{"formula": "LaLuCu2O2Se2", "sg": "P4mm", "case": "-0.8% uniaxial strain along [100]", "xc": "DFT-PBEsol", "remark": "doubtful", "one-third of the trace of the high-frequency dielectric tensor": 8.590, "long-wavelength index of refraction (isotropic average)": 2.931}
{"formula": "lanthanum yttrium molybdenum nitride LaYMo2N6", "sg": "Amm2", "case": "-1.5% biaxial strain in the (010) plane", "xc": "DFT-PBEsol", "remark": "doubtful", "one-third of the trace of the high-frequency dielectric tensor": 10.16, "long-wavelength index of refraction (isotropic average)": 3.188}